Ca2Pd2Sn in Fdd2
functional: HSE
computed band gap: 0.00 eV

ZnCoFeNb in F-43m, cubic
functional: r²SCAN
shear modulus: 84.0 GPa
Young's modulus: 214 GPa
Poisson ratio: 0.27
density: 8.57 g/cm³
hydrostatic bulk modulus: 157 GPa
universal anisotropy index: 0.60

Pd6Sr2As5 in I4/mmm, tetragonal
functional: r²SCAN
resistivity times mean free path along worst axis: 19.3 ×10⁻¹⁶ Ω m²

CaSr2BaS4 in P2/m, monoclinic
functional: r2SCAN+rVV10
energy above hull: 47 meV/atom
cohesive energy: 5.01 eV/atom
density: 3.62 g/cm³

KBi2Cl8 in Cmmm
functional: r2SCAN+rVV10
absorption of a small sphere in water (400 to 700 nm): 0.66 μm²/μm³
absorption of a small sphere in water (700 to 1350 nm): 13 μm²/μm³

FeErO3 orthoferrite
functional: r2SCAN+U shifted to the HSE06 gap
remark: 4f levels left out
onset of direct absorption at 1 per μm: 3.73 eV
computed onset above band gap: 0.07 eV
onset of direct absorption at 10 per μm: 3.94 eV
direct absorption at 589 nm: 0.00 per μm
efficiency of an ideal solar cell 0.5 μm thick by direct absorption: 0.5 %

C15H18N4O3 in P21, monoclinic
functional: r2SCAN+rVV10
mean Bader charge (C): 0.30 e
mean Bader charge (H): 0.05 e
mean Bader charge (O): -1.19 e
mean Bader charge (N): -0.44 e

C8H8N2O4S2 in P-1, triclinic
functional: HSE
computed least direct gap: 5.19 eV
computed band gap with spin-orbit coupling: 5.19 eV